Calculated properties

AB-type thermal ALD of Ru on Ru(0001) (A = Ru(C6H6)(chd), B = H2), doses: 10 Pa for 2 s then 100 Pa for 10 s, with 5 s purges, chd: 1,3-cyclohexadiene
functional: a mean-field microkinetic model on r2SCAN+rVV10//rev-vdW-DF2 (worse than guessing on published processes)
remark: this model missed its lab check; the model has no sink for the precursor's carbon, so any that stays limits growth; no growth of Ru, with solid C favoured; that may be false, as this functional puts deposition too far uphill; a gap in growth may be false, as a full layer can jam in the model
net Ru growth per cycle (200 °C): 0.030 atoms/nm²
net Ru growth per cycle (300 °C): 0.031 atoms/nm²